Calculated properties

Crystal  Symmetry  Case  Functional  Remark  Result  observed
rhombohedral KNbO3  R3m  -  revPBE  -  min. optical phonon freq. at Γ (imag. as negative) 170.5 1/cm  -
C2GeTi3 MAX phase  -  -  MACE-MPA-0 (machine-learned potential)  -  min. optical phonon freq. at Γ (imag. as negative) 77.49 1/cm  -
AgCaZn  C2/m, No. 12  +1.5% biaxial strain in the (001) plane  PET-OMAD-S (machine-learned potential)  -  average volume per atom 21 Å³ per atom  -
TiMoTe4  -  sheet, -2% uniaxial strain along a shortest lattice vector  SevenNet-l3i5 (machine-learned potential)  doubtful: it relaxed to a cell whose proportions differ from the given one's by over 8%  strain energy 1.036 meV per atom; uniaxial stress (tension positive) -0.433 N/m  -
HgZnGaP2  P2/m  -  DFT-LDA  -  ΔHf 0.1 eV per atom  -
Co2TaTi  P4/mmm, No. 123  +3.6% shear strain between [001] and [110]  GGA-PBE  -  DOS near EF (about ±0.4 eV) 0.870 states/eV per atom; largest atomic spin magnetic moment 0.966 Bohr magnetons  -
BeGeAs2  R3m  -  DFT-LDA  -  DOS near EF (about ±0.2 eV) 0.048 states/eV per atom  -
Sn2GeC  I212121  -  PET-OMAD-S (machine-learned potential)  -  average volume per atom 21 Å³ per atom  -
Ag2SiO3 (silver metasilicate)  Cmcm, No. 63  -  GGA-PBEsol  -  calculated density 5.685 g cm⁻³; average nearest-neighbour interatomic distance 1.805 Å; length of lattice vector a 9.149 Å; b 6.787 Å; c lattice constant 5.491 Å; average of the 4 shortest interatomic distances from the Ag site 2.440 Å  Ag2SiO3 (orthorhombic, P212121): density = 6070 kg/m³
AgIn2LiSe4  I-4, No. 82  -  PET-OMAD-S (machine-learned potential)  without LO-TO splitting  highest phonon wavenumber at q = 0 (without LO–TO splitting) 336 1/cm  -
AlLa2MnO6  P4/mmm, No. 123  -  PW91  doubtful  DOS near EF (about ±0.2 eV) 0.198 states/eV per atom; spin polarization around the Fermi energy -40.56 %  -
GeSi3Ti2  Amm2, No. 38  -  GGA-PBEsol  -  calculated density 4.859 g cm⁻³; average nearest-neighbour interatomic distance 2.639 Å; length of lattice vector a 4.533 Å; b 4.553 Å; c lattice constant 8.367 Å; average of the 10 shortest interatomic distances from the Ti site 2.696 Å  -
VHfTaS6  P3m1  -  PBE+D3(BJ)  -  average volume per atom 19 Å³ per atom  -
YO (yttrium monoxide)  F-43m, No. 216  +1% biaxial strain in the (110) plane  CHGNet 0.3.0 (machine-learned potential)  -  average volume per atom 18 Å³ per atom  -
MoN2V  R-3m, No. 166  on the lattice of TaMoN2  GGA-PBE  -  DOS near EF (about ±0.2 eV) 0.958 states/eV per atom; average Fermi velocity 2.790 10⁵ m/s; spin polarization around the Fermi energy 46.82 %  -
Cs2TeCl3Br3  R3m  -  GGA-PBEsol  -  min. optical phonon freq. at Γ (imag. as negative) 29.43 1/cm  -